Formula	Symmetry	Case	Method	Density of states within about 0.2 eV of the Fermi energy [states/eV per atom]
orthorhombic IrNiSi2	Pmc21	-	LDA	0.341
tetragonal dimolybdenum nitride	I41/amd	-	LDA	0.678
trigonal AuTlAsCl	P3m1	at 2 GPa	r2SCAN	0.609
trigonal Zr2MoN3	P-3m1	uniaxial [0001] strain of -1.6%	LDA	0.511